DFT results

ZrTi2Fe3 (P4/mmm, tetragonal) was studied in EAM (force field) (remark: without LO-TO splitting), where its highest phonon wavenumber at q = 0 (without LO–TO splitting) equals 263 1/cm.
Within MACE-MPA-0 (machine-learned potential), ZrNb2Mo (P4/mmm, tetragonal) (remark: without LO-TO splitting) is found to have a highest phonon wavenumber at q = 0 (without LO–TO splitting) of 196 1/cm.
HfPd5Cu2 (I4/mmm) was studied in PET-OMat-S (machine-learned potential) (remark: without LO-TO splitting), where its highest phonon wavenumber at q = 0 (without LO–TO splitting) equals 211 1/cm.
Within PBEsol, InGaAlSb3 (Amm2) (remark: without LO-TO splitting) is found to have a highest phonon wavenumber at q = 0 (without LO–TO splitting) of 191 1/cm.
Within PBEsol, Y3PtGa3Sn2 (P-62m, hexagonal) (remark: without LO-TO splitting) is found to have a highest phonon wavenumber at q = 0 (without LO–TO splitting) of 198 1/cm.
Within PBEsol, Pt2AuTe3 (P-3m1, trigonal) (remark: without LO-TO splitting) is found to have a highest phonon wavenumber at q = 0 (without LO–TO splitting) of 199 1/cm.
HfZrSnS6 (R3, rhombohedral) was studied in rVV10 (remark: without LO-TO splitting), where its highest phonon wavenumber at q = 0 (without LO–TO splitting) equals 316 1/cm.
Within PET-OMat-S (machine-learned potential), NbVCo2 (P4/mmm) (remark: without LO-TO splitting) is found to have a highest phonon wavenumber at q = 0 (without LO–TO splitting) of 263 1/cm.
Within PET-OMat-S (machine-learned potential), Ni8Sb (I4/mmm, tetragonal) (remark: without LO-TO splitting) is found to have a highest phonon wavenumber at q = 0 (without LO–TO splitting) of 264 1/cm.
Within r²SCAN, Pt4Ni3Sn (I4/mmm, tetragonal) (remark: doubtful; without LO-TO splitting) is found to have a highest phonon wavenumber at q = 0 (without LO–TO splitting) of 242 1/cm.
Within MACE-MPA-0 (machine-learned potential), Fe3Co2Pt4Ni (Pmm2, orthorhombic) (remark: without LO-TO splitting) is found to have a highest phonon wavenumber at q = 0 (without LO–TO splitting) of 227 1/cm.
Within SevenNet-l3i5 (machine-learned potential), Nb2TiC3 (C2/m, monoclinic) (remark: without LO-TO splitting) is found to have a highest phonon wavenumber at q = 0 (without LO–TO splitting) of 690 1/cm.
Within SevenNet-l3i5 (machine-learned potential), Sc4Ga2O (I4/mmm, tetragonal) (remark: without LO-TO splitting) is found to have a highest phonon wavenumber at q = 0 (without LO–TO splitting) of 468 1/cm.
CoPt2Ni3 (P-3m1, trigonal) was studied in SevenNet-0 (machine-learned potential) (remark: without LO-TO splitting), where its highest phonon wavenumber at q = 0 (without LO–TO splitting) equals 306 1/cm.
Within SevenNet-0 (machine-learned potential), BaSr2RhO5 (Immm, orthorhombic) (remark: without LO-TO splitting) is found to have a highest phonon wavenumber at q = 0 (without LO–TO splitting) of 507 1/cm.
Y4CS3 (I4/mmm, tetragonal) was studied in PET-OMat-S (machine-learned potential) (remark: without LO-TO splitting), where its highest phonon wavenumber at q = 0 (without LO–TO splitting) equals 435 1/cm.
TiCuSb (I4/mmm) was studied in PET-OMAD-S (machine-learned potential) (remark: without LO-TO splitting), where its highest phonon wavenumber at q = 0 (without LO–TO splitting) equals 265 1/cm.
Within PBEsol, Mg3Y3Ir2Au (P-62m) (remark: without LO-TO splitting) is found to have a highest phonon wavenumber at q = 0 (without LO–TO splitting) of 306 1/cm.
Within PET-OMat-S (machine-learned potential), Nb2MoZn (P4/mmm, tetragonal) (remark: without LO-TO splitting) is found to have a highest phonon wavenumber at q = 0 (without LO–TO splitting) of 239 1/cm.
Ba2TeH2 (I4/mmm, tetragonal) was studied in PBEsol (remark: without LO-TO splitting), where its highest phonon wavenumber at q = 0 (without LO–TO splitting) equals 793 1/cm.
Within MACE-MPA-0+D3(BJ) (machine-learned potential), Hg2ZnO3 (Cmc21) (remark: without LO-TO splitting) is found to have a highest phonon wavenumber at q = 0 (without LO–TO splitting) of 501 1/cm.
Within PET-OMat-S (machine-learned potential), Y3CoTe (P21/m, monoclinic) (remark: without LO-TO splitting) is found to have a highest phonon wavenumber at q = 0 (without LO–TO splitting) of 177 1/cm.
Ir6NiGa5 (Immm, orthorhombic) was studied in PET-OMat-S (machine-learned potential) (remark: without LO-TO splitting), where its highest phonon wavenumber at q = 0 (without LO–TO splitting) equals 232 1/cm.
SrRuZnP (P4/nmm) was studied in PET-OMat-S (machine-learned potential) (remark: without LO-TO splitting), where its highest phonon wavenumber at q = 0 (without LO–TO splitting) equals 359 1/cm.